First-principles data

Task: estimate the r2SCAN + SOC result for Ba3Br2F4 (I4/mmm).
Answer: r2SCAN+SOC band gap 5.38 eV

Q: What does r²SCAN give for CrZn8 (I4/mmm)?
A: The CIELAB lightness L* is 88, the color coordinate a* is -1, the color parameter b* is 4 and the C*ab is 4.

Q: What does r2SCAN+U give for MgV2O2F6 (P1)?
A: The V 3d PDOS per atom integrated over occupied states is 2.9, the V 3d-band center vs. VBM (occupied states) is -3.63 eV, the O 2p PDOS per atom integrated over occupied states is 4.7, the O 2p-band center vs. VBM (occupied states) is -3.85 eV, the F 2p PDOS per atom integrated over occupied states is 5.7 and the F 2p-band center vs. VBM (occupied states) is -4.34 eV.

Q: What does r2SCAN+rVV10 give for Bi2CLa6N (Fm-3m)?
A: The nearest-neighbour La–N distance is 2.56 Å, the nearest-neighbour La–C distance is 2.59 Å and the nearest-neighbour La–Bi distance is 3.64 Å.